HSE06 hybrid DFT run on MnSeO3 (space group P21/c), (010)-oriented surface, outermost layer Se (out of SeO), subsurface half a plane of Mn2O4, O (out of SeO), O, Mn, O, SeO, SeO, O, Mn, O and SeO, from the bulk band edges finished: VBM depth below vacuum = 6.65 eV
r²SCAN+rVV10 run on Ge3Te2Se (space group P3m1) finished: cell volume per atom = 25.6 Å³/atom
r2SCAN meta-GGA run on Nb2GaC MAX phase (space group P63/mmc), neutral Nb vacancy, Nb-rich finished: formation energy without structural relaxation = 3.83 eV, Δμ_tot = 0.0 μB
r²SCAN+rVV10 run on Ta2Te (space group P4/nmm), single Ta ↔ Te site swap, charge: 0 finished: E_f (close antisite pair) = 3.69 eV
r2SCAN meta-GGA run on YMg4Cu (space group Cmmm), (110)-oriented surface, outermost layer half a plane of Mg, subsurface Mg and Mg finished: surface energy = 0.87 J m-2
r²SCAN+rVV10 run on BaCuSb (space group P63/mmc), (10-10)-oriented surface, outermost layer Cu (out of CuSb), subsurface Sb (out of CuSb) and 2 Ba finished: surface energy = 0.77 J m-2
HSE06 hybrid DFT run on AgBF4 (space group Pnma), (001)-oriented surface, outermost layer F, subsurface F and Ag, from the bulk band edges finished: VBM depth below vacuum = 8.93 eV
r²SCAN with HSE06 band edges run on sphalerite (ZnS), interstitial Zn, in the growth that favours it most finished: defect formation energy at the valence band maximum (q = +2) = -1.25 eV, defect formation energy at the valence band maximum (q = 0) = 3.92 eV
r2SCAN meta-GGA run on ordered Hf0.5Zr0.5O2 (space group Pc), Y–Y defect pair (Y(Zr)–Y(Zr)), an ordered alloy (remark: the host may rearrange around Y_Zr–Y_Zr(+1)) finished: (+1/0) thermodynamic transition level above the valence band edge = 0.01 eV
r2SCAN meta-GGA run on Ca5Si2N6 (space group C2/m), (11-1) surface, ending in Ca (out of CaN) over N (out of CaN) and Si finished: calculated surface band gap = 1.73 eV
r2SCAN meta-GGA run on GeAs2O7 (space group P-1), (110)-oriented surface, outermost layer half a plane of O, subsurface As finished: surface energy = 0.69 J m-2
r2SCAN meta-GGA run on Ba6Fe8S15 (space group I4/m), (101) surface, ending in Fe over 3 S, from the bulk band edges finished: EA = 4.62 eV
HSE06 hybrid DFT run on BaSc2Te4 (space group Pnma), Ba vacancy finished: (0/−1) thermodynamic transition level above the valence band edge = 0.02 eV, (0/−1) thermodynamic transition level below the conduction band edge = 1.02 eV, (−1/−2) thermodynamic transition level above the valence band edge = 0.08 eV, (−1/−2) thermodynamic transition level below the conduction band edge = 0.96 eV
r2SCAN meta-GGA run on Ag2PbO2 (space group C2/c), (20-1)-oriented surface, outermost layer half a plane of PbO2, subsurface 2 Ag, PbO2 and 2 Ag finished: occupied surface-state energy relative to the VBM = 0.31 eV, direction-averaged surface stress (tensile positive) = 0.0 N/m
r2SCAN meta-GGA run on Ca2Ga2O5 (space group Ima2), (010)-oriented surface, outermost layer half a plane of O, subsurface O finished: surface energy = 1.32 J m-2
r²SCAN with HSE06 band edges run on Sc2WO6 (space group P42/mnm), F on the O site, site 4f at 0.29 0.29 0 (remark: further charges may be stable) finished: (+1/0) thermodynamic transition level above the valence band edge = 3.18 eV, (+1/0) thermodynamic transition level below the conduction band edge = 0.75 eV
r2SCAN meta-GGA run on CuMnHfSe4 (space group Imma), (001)-oriented surface, outermost layer Mn2Se4, subsurface Cu finished: workfunction = 5.59 eV
r2SCAN meta-GGA run on monoclinic ZrO2 (space group P21/c), Ta on Zr's site finished: (+1/0) thermodynamic transition level above the valence band edge = 3.87 eV
HSE06 hybrid DFT run on Heusler Ru2TiSn (space group Fm-3m), B on Sn's site finished: (0/−1) thermodynamic transition level above the valence band edge = 0.00 eV, (0/−1) thermodynamic transition level below the conduction band edge = 0.67 eV
r2SCAN meta-GGA run on monoclinic HfO2 (space group P21/c), N–S defect pair (N(i)–S(O)) (remark: S_O–N_i(+6) may not be converged; S_O–N_i can rearrange into a lower defect; N_i can rearrange into a lower defect; a level of S_O–N_i may be missing) finished: E_bind (positive = bound) for (S(O)–N(i))⁺⁶ formed from S(O)⁺⁴ + N(i)⁺² = -0.93 eV
r²SCAN+U run on MgV2O4 (space group I41/a), (110) surface, ending in half a plane of Mg over V2O4, pattern: 2 of 2 that end so finished: perpendicular relaxation of the outermost magnesium atoms away from the slab's central plane = -0.89 Å
r2SCAN meta-GGA run on TbIrSi3 (space group I4mm), (101)-oriented surface, outermost layer Si, subsurface Si and Ir finished: workfunction = 4.78 eV
HSE06 hybrid DFT run on diamond (C), N at a substitutional site finished: zero-phonon line for hole capture in charge state 0 = 3.48 eV, relaxation energy for hole capture in charge state 0 = 1.36 eV, mean phonon energy ħω for hole capture at q = 0 = 72 meV, lower limit of the Huang-Rhys parameter for hole capture at q = 0 = 18.7, classical barrier ΔEb for non-radiative hole capture in the 0 charge state = 0.83 eV, emission peak energy for radiative hole capture in charge state 0 = 2.12 eV
HSE06 hybrid DFT run on Ba5Sb4 (space group Cmce), (001)-oriented surface, outermost layer 2 Ba, subsurface Sb, from the bulk band edges finished: EA = 1.67 eV